Compound & Symmetry & Case & Theory & Remark & Result & experiment \\
\hline
stannite-type Cu$_2$HgSiTe$_4$ & - & - & HLE16 & - & theoretical smallest direct gap 0.596 eV & - \\
cubic beryllium telluride & F$\bar{4}$3m, #216 & +2.25% [110]/[001] shear strain & MS1 & - & energy relative to the unstrained cell 1.912 meV/atom; shear stress 1.210 GPa & - \\
tetragonal AuIn$_3$Ti$_4$ & P4/mmm, #123 & - & r²SCAN & - & phonon-limited resistivity at 300 K 30.5 μΩ cm & - \\
CaGa2O4 & P21/m & on the lattice of CaAl2O4 & r²SCAN & - & static permittivity 10.2 & unstrained CaGa2O4 (phase not stated): static permittivity 10.6 (ceramic, at microwave frequency, sintered at 1275 C) \\
orthorhombic iridium monoboride & Cmcm, #63 & - & vdW-DF-cx & - & density of states within about 0.2 eV of the Fermi level 0.200 states/eV per atom; mean Fermi velocity 5.897 10⁵ m/s & - \\
cubic CoCu$_3$ & Pm$\bar{3}$m, #221 & - & PBEsol & - & density of states within about 0.4 eV of the Fermi level 1.242 states/eV per atom; spin polarisation near the Fermi level -69.19 %; highest zone-centre vibration of the computed cell 280.4 cm⁻¹; largest spin moment on one atom 1.329 μB & - \\
rhombohedral BaGaHgPd & R3m, #160 & - & WC & - & density of states within about 0.2 eV of the Fermi level 0.537 states/eV per atom; mean Fermi velocity 5.541 10⁵ m/s & - \\
Al2In2PAs3 & C2/m & +1.2% biaxial strain in the (001) plane & r²SCAN & - & volume 20.3 Å³/atom & - \\
rhombohedral Pd$_5$Pt$_3$ & R$\bar{3}$m, #166 & in the Pt$_3$Ag$_5$ lattice & optB88-vdW & doubtful & density of states within about 0.2 eV of the Fermi level 2.299 states/eV per atom & - \\
cubic In$_4$N$_3$P & P$\bar{4}$3m, #215 & - & PBEsol & - & volume 17.7 Å³/atom & - \\
Ag5Sn & P-62m & - & r²SCAN & - & lattice constant a 5.108 Å; lattice constant c 4.844 Å; density 9.984 g/cm³; mean distance to the nearest neighbour 2.942 Å; shortest distance from Ag to its first shell of neighbours 2.935 Å; longest distance from Ag to its first shell of neighbours 2.977 Å & - \\
α-rhombohedral elemental boron & - & uniaxially strained by -0.75% along [11$\bar{2}$0] & PBEsol & - & lowest optical phonon at the zone centre (negative if imaginary) 488.9 cm⁻¹; mean lattice thermal conductivity at 300 K 117.8 W/(m K); lattice thermal conductivity across the c axis at 300 K 93.54 W/(m K); lattice thermal conductivity along the c axis at 300 K 166.2 W/(m K); mean lattice thermal conductivity at 300 K with a single isotope of each element 137.0 W/(m K) & unstrained B (phase not stated): thermal conductivity 27 W/(m K) (crystalline), thermal conductivity 27.5 W/(m K) (300 K), thermal conductivity 27 W/(m K) (near room temperature) \\
cubic Al$_4$BaSr & F$\bar{4}$3m, #216 & - & AM05 & - & volume 23.8 Å³/atom & - \\
tetragonal Au$_2$InO$_4$ & I4$_1$/a, #88 & - & SevenNet-0 (machine-learned potential) & doubtful: the cell is unstable against strain in DFT & bulk modulus 125 GPa & - \\
monoclinic MgPbSSe$_5$Sn$_4$ & Pm, #6 & - & MACE-MPA-0 (machine-learned potential) & - & volume 27.2 Å³/atom & - \\
Cd5S2Se2Te & I-4m2 & - & PET-OMat-S (machine-learned potential) & - & elastic constant C44 21.85 GPa; Poisson's ratio (Hill average) 0.344; longitudinal speed of sound in a polycrystal 3.591 km/s; transverse speed of sound in a polycrystal 1.751 km/s; elastic Debye temperature 189.5 K & - \\